First-principles data

r²SCANh run on AgBr3 (space group No. 166) finished: calculated band gap = 1.22 eV